{"compound": "Li2MnBr5", "space_group": "Cm", "system": "cadmium at the manganese position (Cd_{Mn}), sublattice concentration 1/4", "method": "HSE06", "lattice constant a [Å]": 10.69, "lattice constant b [Å]": 8.891, "lattice constant c [Å]": 6.108, "mean distance from the doped site to its 5 nearest neighbours [Å]": 2.720, "change in volume per atom [%]": 1.663}
{"compound": "CsCl-type NpAs", "space_group": "Pm-3m", "method": "PBEsol", "lattice constant a [Å]": 3.439}
{"compound": "C15 NbCr2", "space_group": "Fd-3m", "system": "Zr substituting for Nb, 1 in 8", "method": "r2SCAN", "lattice constant a [Å]": 6.937, "mean distance from the doped site to its 16 nearest neighbours [Å]": 2.923, "change in volume per atom [%]": 1.032}
{"compound": "ordered In0.75Ga0.25P", "space_group": "R3m", "system": "thallium at the indium position (Tl_{In}) (site 2 of 6), sublattice concentration 1/18", "method": "r2SCAN", "lattice constant a [Å]": 4.100, "lattice constant c [Å]": 80.60, "mean distance from the doped site to its 4 nearest neighbours [Å]": 2.581, "change in volume per atom [%]": 0.275}